Relaxed structures from a DFT study of ZnO (P63mc); wurtzite structure, under a constant hydrostatic pressure of 8 GPa, in shear on (0001) along [1-100]

They can include metastable forms, forms that only their symmetry keeps from distorting, and reference structures, such as a clean host or a free molecule. Many lattices were held, and may come from another functional.

The crystal (ZnO), relaxed in r2SCAN with the lattice free, under a hydrostatic pressure of 8 GPa:
{"group": "P6_3mc", "cell": {"a": 3.189, "c": 5.132}, "sites": [["O", "2b", "1/3", "2/3", 0.3785], ["Zn", "2b", "1/3", "2/3", 0.9985]]}

The crystal (ZnO), relaxed in r2SCAN with its shear strain held at 1.4% and its other strains free, under a hydrostatic pressure of 8 GPa:
{"group": "Cm", "cell": {"a": 5.522, "b": 3.189, "c": 5.134, "beta": 90.8}, "sites": [["O", "2a", 0.1676, 0.5, 0.1216], ["O", "2a", 0.3341, 0, 0.6216], ["Zn", "2a", 0.1658, 0.5, 0.5014], ["Zn", "2a", 0.3325, 0, 0.0014]]}

The crystal (ZnO), relaxed in r2SCAN with its shear strain held at 3.5% and its other strains free, under a hydrostatic pressure of 8 GPa:
{"group": "Cm", "cell": {"a": 5.514, "b": 3.19, "c": 5.138, "beta": 92.0}, "sites": [["O", "2a", 0.1691, 0.5, 0.1219], ["O", "2a", 0.3352, 0, 0.6219], ["Zn", "2a", 0.1647, 0.5, 0.5011], ["Zn", "2a", 0.331, 0, 0.0011]]}

The crystal (ZnO), relaxed in r2SCAN with its shear strain held at 7% and its other strains free, under a hydrostatic pressure of 8 GPa:
{"group": "Cm", "cell": {"a": 5.491, "b": 3.195, "c": 5.153, "beta": 94.0}, "sites": [["O", "2a", 0.1728, 0.5, 0.1228], ["O", "2a", 0.3359, 0, 0.6226], ["Zn", "2a", 0.1622, 0.5, 0.5003], ["Zn", "2a", 0.3292, 0, 0.0003]]}

The crystal (ZnO), relaxed in r2SCAN with its shear strain held at 10.5% and its other strains free, under a hydrostatic pressure of 8 GPa:
{"group": "Cm", "cell": {"a": 5.459, "b": 3.2, "c": 5.174, "beta": 95.98}, "sites": [["O", "2a", 0.1777, 0.5, 0.1244], ["O", "2a", 0.3355, 0, 0.6236], ["Zn", "2a", 0.1588, 0.5, 0.4989], ["Zn", "2a", 0.3279, 0, 0.9992]]}

The crystal (ZnO), relaxed in r2SCAN with its shear strain held at 14% and its other strains free, under a hydrostatic pressure of 8 GPa:
{"group": "Cm", "cell": {"a": 5.411, "b": 3.207, "c": 5.206, "beta": 97.93}, "sites": [["O", "2a", 0.1835, 0.5, 0.1267], ["O", "2a", 0.3347, 0, 0.6249], ["Zn", "2a", 0.1555, 0.5, 0.4968], ["Zn", "2a", 0.3262, 0, 0.9975]]}

The crystal (ZnO), relaxed in r2SCAN with its shear strain held at 17.5% and its other strains free, under a hydrostatic pressure of 8 GPa:
{"group": "Cm", "cell": {"a": 5.357, "b": 3.215, "c": 5.239, "beta": 99.87}, "sites": [["O", "2a", 0.1903, 0.5, 0.1296], ["O", "2a", 0.3335, 0, 0.6263], ["Zn", "2a", 0.1519, 0.5, 0.4943], ["Zn", "2a", 0.3243, 0, 0.9958]]}

The crystal (ZnO), relaxed in r2SCAN with its shear strain held at 21% and its other strains free, under a hydrostatic pressure of 8 GPa:
{"group": "Cm", "cell": {"a": 5.3, "b": 3.224, "c": 5.274, "beta": 101.79}, "sites": [["O", "2a", 0.1978, 0.5, 0.1331], ["O", "2a", 0.332, 0, 0.6275], ["Zn", "2a", 0.1477, 0.5, 0.4917], ["Zn", "2a", 0.3225, 0, 0.9937]]}

The crystal (ZnO), relaxed in r2SCAN with its shear strain held at 24.5% and its other strains free, under a hydrostatic pressure of 8 GPa:
{"group": "Cm", "cell": {"a": 5.245, "b": 3.228, "c": 5.314, "beta": 103.69}, "sites": [["O", "2a", 0.2059, 0.5, 0.137], ["O", "2a", 0.3302, 0, 0.6289], ["Zn", "2a", 0.1433, 0.5, 0.4887], ["Zn", "2a", 0.3206, 0, 0.9914]]}

The crystal (ZnO), relaxed in r2SCAN with its shear strain held at 28% and its other strains free, under a hydrostatic pressure of 8 GPa:
{"group": "Cm", "cell": {"a": 5.196, "b": 3.223, "c": 5.36, "beta": 105.55}, "sites": [["O", "2a", 0.2149, 0.5, 0.1418], ["O", "2a", 0.3283, 0, 0.6304], ["Zn", "2a", 0.1372, 0.5, 0.4849], ["Zn", "2a", 0.3196, 0, 0.9889]]}

The crystal (ZnO), relaxed in r2SCAN with its shear strain held at 35% and its other strains free, under a hydrostatic pressure of 8 GPa:
{"group": "Cm", "cell": {"a": 5.135, "b": 3.182, "c": 5.469, "beta": 109.17}, "sites": [["O", "2a", 0.1733, 0.5, 0.3656], ["O", "2a", 0.2664, 0, 0.8469], ["Zn", "2a", 0.1819, 0.5, 0.0175], ["Zn", "2a", 0.3784, 0, 0.524]]}

The crystal (ZnO), relaxed in r2SCAN with its shear strain held at 33.25% and its other strains free, under a hydrostatic pressure of 8 GPa:
{"group": "Cm", "cell": {"a": 5.144, "b": 3.197, "c": 5.44, "beta": 108.28}, "sites": [["O", "2a", 0.2284, 0.5, 0.15], ["O", "2a", 0.3273, 0, 0.6335], ["Zn", "2a", 0.1267, 0.5, 0.4785], ["Zn", "2a", 0.3177, 0, 0.9841]]}

The crystal (ZnO), relaxed in r2SCAN with its shear strain held at 31.5% and its other strains free, under a hydrostatic pressure of 8 GPa:
{"group": "Cm", "cell": {"a": 5.158, "b": 3.209, "c": 5.411, "beta": 107.38}, "sites": [["O", "2a", 0.2236, 0.5, 0.1471], ["O", "2a", 0.3276, 0, 0.6324], ["Zn", "2a", 0.1307, 0.5, 0.4808], ["Zn", "2a", 0.318, 0, 0.9858]]}

The crystal (ZnO), relaxed in PBEsol with the lattice free, under a hydrostatic pressure of 8 GPa:
{"group": "P6_3mc", "cell": {"a": 3.178, "c": 5.131}, "sites": [["O", "2b", "1/3", "2/3", 0.3779], ["Zn", "2b", "1/3", "2/3", 0.9991]]}

The crystal (ZnO), relaxed in PBEsol with its shear strain held at 1.4% and its other strains free, under a hydrostatic pressure of 8 GPa:
{"group": "Cm", "cell": {"a": 5.504, "b": 3.179, "c": 5.132, "beta": 90.8}, "sites": [["O", "2a", 0.1676, 0.5, 0.1221], ["O", "2a", 0.3342, 0, 0.6221], ["Zn", "2a", 0.1658, 0.5, 0.5009], ["Zn", "2a", 0.3325, 0, 0.0009]]}

The crystal (ZnO), relaxed in PBEsol with its shear strain held at 3.5% and its other strains free, under a hydrostatic pressure of 8 GPa:
{"group": "Cm", "cell": {"a": 5.498, "b": 3.18, "c": 5.136, "beta": 92.0}, "sites": [["O", "2a", 0.1693, 0.5, 0.1224], ["O", "2a", 0.335, 0, 0.6223], ["Zn", "2a", 0.1644, 0.5, 0.5006], ["Zn", "2a", 0.3313, 0, 0.0007]]}

The crystal (ZnO), relaxed in PBEsol with its shear strain held at 7% and its other strains free, under a hydrostatic pressure of 8 GPa:
{"group": "Cm", "cell": {"a": 5.476, "b": 3.184, "c": 5.149, "beta": 94.0}, "sites": [["O", "2a", 0.1731, 0.5, 0.1232], ["O", "2a", 0.3357, 0, 0.623], ["Zn", "2a", 0.1617, 0.5, 0.4998], ["Zn", "2a", 0.3295, 0, 0.9999]]}

The crystal (ZnO), relaxed in PBEsol with its shear strain held at 10.5% and its other strains free, under a hydrostatic pressure of 8 GPa:
{"group": "Cm", "cell": {"a": 5.443, "b": 3.191, "c": 5.169, "beta": 95.98}, "sites": [["O", "2a", 0.1779, 0.5, 0.1247], ["O", "2a", 0.3355, 0, 0.6239], ["Zn", "2a", 0.1587, 0.5, 0.4985], ["Zn", "2a", 0.3279, 0, 0.9989]]}

The crystal (ZnO), relaxed in PBEsol with its shear strain held at 14% and its other strains free, under a hydrostatic pressure of 8 GPa:
{"group": "Cm", "cell": {"a": 5.398, "b": 3.2, "c": 5.195, "beta": 97.95}, "sites": [["O", "2a", 0.1839, 0.5, 0.1269], ["O", "2a", 0.3346, 0, 0.625], ["Zn", "2a", 0.1552, 0.5, 0.4966], ["Zn", "2a", 0.3263, 0, 0.9975]]}

The crystal (ZnO), relaxed in PBEsol with its shear strain held at 17.5% and its other strains free, under a hydrostatic pressure of 8 GPa:
{"group": "Cm", "cell": {"a": 5.346, "b": 3.21, "c": 5.224, "beta": 99.9}, "sites": [["O", "2a", 0.1908, 0.5, 0.1296], ["O", "2a", 0.3331, 0, 0.6261], ["Zn", "2a", 0.1514, 0.5, 0.4944], ["Zn", "2a", 0.3247, 0, 0.9959]]}

The crystal (ZnO), relaxed in PBEsol with its shear strain held at 21% and its other strains free, under a hydrostatic pressure of 8 GPa:
{"group": "Cm", "cell": {"a": 5.29, "b": 3.219, "c": 5.256, "beta": 101.83}, "sites": [["O", "2a", 0.1988, 0.5, 0.133], ["O", "2a", 0.3311, 0, 0.6271], ["Zn", "2a", 0.1469, 0.5, 0.4917], ["Zn", "2a", 0.3232, 0, 0.9941]]}

The crystal (ZnO), relaxed in PBEsol with its shear strain held at 24.5% and its other strains free, under a hydrostatic pressure of 8 GPa:
{"group": "Cm", "cell": {"a": 5.237, "b": 3.223, "c": 5.294, "beta": 103.74}, "sites": [["O", "2a", 0.2076, 0.5, 0.1373], ["O", "2a", 0.3289, 0, 0.6283], ["Zn", "2a", 0.1417, 0.5, 0.4885], ["Zn", "2a", 0.3219, 0, 0.9919]]}

The crystal (ZnO), relaxed in PBEsol with its shear strain held at 28% and its other strains free, under a hydrostatic pressure of 8 GPa:
{"group": "Cm", "cell": {"a": 5.187, "b": 3.22, "c": 5.337, "beta": 105.62}, "sites": [["O", "2a", 0.2167, 0.5, 0.1421], ["O", "2a", 0.3268, 0, 0.6296], ["Zn", "2a", 0.1357, 0.5, 0.4848], ["Zn", "2a", 0.3207, 0, 0.9894]]}

The crystal (ZnO), relaxed in PBEsol with its shear strain held at 35% and its other strains free, under a hydrostatic pressure of 8 GPa:
{"group": "Cm", "cell": {"a": 5.124, "b": 3.183, "c": 5.447, "beta": 109.25}, "sites": [["O", "2a", 0.1748, 0.5, 0.3665], ["O", "2a", 0.2651, 0, 0.8468], ["Zn", "2a", 0.1814, 0.5, 0.017], ["Zn", "2a", 0.3787, 0, 0.5238]]}

The crystal (ZnO), relaxed in PBEsol with its shear strain held at 31.5% and its other strains free, under a hydrostatic pressure of 8 GPa:
{"group": "Cm", "cell": {"a": 5.149, "b": 3.209, "c": 5.388, "beta": 107.46}, "sites": [["O", "2a", 0.2255, 0.5, 0.1473], ["O", "2a", 0.3258, 0, 0.6315], ["Zn", "2a", 0.1294, 0.5, 0.4808], ["Zn", "2a", 0.3192, 0, 0.9864]]}

The crystal (ZnO), relaxed in RPBE with the lattice free, under a hydrostatic pressure of 8 GPa:
{"group": "P6_3mc", "cell": {"a": 3.255, "c": 5.246}, "sites": [["O", "2b", "1/3", "2/3", 0.3782], ["Zn", "2b", "1/3", "2/3", 0.9988]]}

The crystal (ZnO), relaxed in RPBE with its shear strain held at 1.4% and its other strains free, under a hydrostatic pressure of 8 GPa:
{"group": "Cm", "cell": {"a": 5.636, "b": 3.255, "c": 5.248, "beta": 90.8}, "sites": [["O", "2a", 0.1675, 0.5, 0.1218], ["O", "2a", 0.3341, 0, 0.6218], ["Zn", "2a", 0.1659, 0.5, 0.5012], ["Zn", "2a", 0.3325, 0, 0.0012]]}

The crystal (ZnO), relaxed in RPBE with its shear strain held at 3.5% and its other strains free, under a hydrostatic pressure of 8 GPa:
{"group": "Cm", "cell": {"a": 5.63, "b": 3.256, "c": 5.252, "beta": 92.0}, "sites": [["O", "2a", 0.1691, 0.5, 0.1221], ["O", "2a", 0.3349, 0, 0.622], ["Zn", "2a", 0.1646, 0.5, 0.501], ["Zn", "2a", 0.3314, 0, 0.001]]}

The crystal (ZnO), relaxed in RPBE with its shear strain held at 7% and its other strains free, under a hydrostatic pressure of 8 GPa:
{"group": "Cm", "cell": {"a": 5.611, "b": 3.26, "c": 5.266, "beta": 94.0}, "sites": [["O", "2a", 0.1723, 0.5, 0.1228], ["O", "2a", 0.3357, 0, 0.6226], ["Zn", "2a", 0.1623, 0.5, 0.5003], ["Zn", "2a", 0.3296, 0, 0.0003]]}

The crystal (ZnO), relaxed in RPBE with its shear strain held at 10.5% and its other strains free, under a hydrostatic pressure of 8 GPa:
{"group": "Cm", "cell": {"a": 5.577, "b": 3.266, "c": 5.287, "beta": 95.98}, "sites": [["O", "2a", 0.1766, 0.5, 0.1242], ["O", "2a", 0.3357, 0, 0.6235], ["Zn", "2a", 0.1598, 0.5, 0.499], ["Zn", "2a", 0.3278, 0, 0.9993]]}

The crystal (ZnO), relaxed in RPBE with its shear strain held at 14% and its other strains free, under a hydrostatic pressure of 8 GPa:
{"group": "Cm", "cell": {"a": 5.536, "b": 3.273, "c": 5.313, "beta": 97.95}, "sites": [["O", "2a", 0.1817, 0.5, 0.126], ["O", "2a", 0.3353, 0, 0.6245], ["Zn", "2a", 0.157, 0.5, 0.4975], ["Zn", "2a", 0.326, 0, 0.998]]}

The crystal (ZnO), relaxed in RPBE with its shear strain held at 17.5% and its other strains free, under a hydrostatic pressure of 8 GPa:
{"group": "Cm", "cell": {"a": 5.486, "b": 3.283, "c": 5.346, "beta": 99.89}, "sites": [["O", "2a", 0.1878, 0.5, 0.1284], ["O", "2a", 0.334, 0, 0.6257], ["Zn", "2a", 0.1538, 0.5, 0.4955], ["Zn", "2a", 0.3244, 0, 0.9964]]}

The crystal (ZnO), relaxed in RPBE with its shear strain held at 21% and its other strains free, under a hydrostatic pressure of 8 GPa:
{"group": "Cm", "cell": {"a": 5.432, "b": 3.291, "c": 5.382, "beta": 101.81}, "sites": [["O", "2a", 0.1951, 0.5, 0.1315], ["O", "2a", 0.3322, 0, 0.6268], ["Zn", "2a", 0.1499, 0.5, 0.4932], ["Zn", "2a", 0.3229, 0, 0.9946]]}

The crystal (ZnO), relaxed in RPBE with its shear strain held at 24.5% and its other strains free, under a hydrostatic pressure of 8 GPa:
{"group": "Cm", "cell": {"a": 5.377, "b": 3.296, "c": 5.422, "beta": 103.71}, "sites": [["O", "2a", 0.2029, 0.5, 0.1351], ["O", "2a", 0.3302, 0, 0.628], ["Zn", "2a", 0.1456, 0.5, 0.4904], ["Zn", "2a", 0.3213, 0, 0.9925]]}

The crystal (ZnO), relaxed in RPBE with its shear strain held at 28% and its other strains free, under a hydrostatic pressure of 8 GPa:
{"group": "Cm", "cell": {"a": 5.327, "b": 3.296, "c": 5.468, "beta": 105.58}, "sites": [["O", "2a", 0.2111, 0.5, 0.1392], ["O", "2a", 0.3283, 0, 0.6294], ["Zn", "2a", 0.1408, 0.5, 0.4874], ["Zn", "2a", 0.3198, 0, 0.99]]}

The crystal (ZnO), relaxed in RPBE with its shear strain held at 35% and its other strains free, under a hydrostatic pressure of 8 GPa:
{"group": "Cm", "cell": {"a": 5.258, "b": 3.267, "c": 5.579, "beta": 109.22}, "sites": [["O", "2a", 0.1755, 0.5, 0.3674], ["O", "2a", 0.2702, 0, 0.8507], ["Zn", "2a", 0.1807, 0.5, 0.0156], ["Zn", "2a", 0.3737, 0, 0.5203]]}

The crystal (ZnO), relaxed in RPBE with its shear strain held at 38.5% and its other strains free, under a hydrostatic pressure of 8 GPa:
{"group": "Cm", "cell": {"a": 5.257, "b": 3.23, "c": 5.647, "beta": 110.96}, "sites": [["O", "2a", 0.1804, 0.5, 0.3664], ["O", "2a", 0.2568, 0, 0.8442], ["Zn", "2a", 0.1751, 0.5, 0.0183], ["Zn", "2a", 0.3878, 0, 0.5251]]}

The crystal (ZnO), relaxed in RPBE with its shear strain held at 31.5% and its other strains free, under a hydrostatic pressure of 8 GPa:
{"group": "Cm", "cell": {"a": 5.285, "b": 3.287, "c": 5.519, "beta": 107.42}, "sites": [["O", "2a", 0.2201, 0.5, 0.144], ["O", "2a", 0.3263, 0, 0.6308], ["Zn", "2a", 0.1344, 0.5, 0.4838], ["Zn", "2a", 0.3192, 0, 0.9874]]}
